Calculated properties

DFT (r2SCAN) predicts that NiRh2Pt (space group I-4m2) has an average net Bader charge per Ni atom of 0.35 e, an average net Bader charge per Rh atom of 0.03 e and an average net Bader charge per Pt atom of -0.41 e.
DFT (r2SCAN) gives Sr$_2$IrCuIn$_4$ (space group Amm2) a reflectance (λ = 450 nm) of 50 %, a reflectance (λ = 550 nm) of 48 %, a reflectance (λ = 633 nm) of 52 % and a reflectance (λ = 650 nm) of 54 %.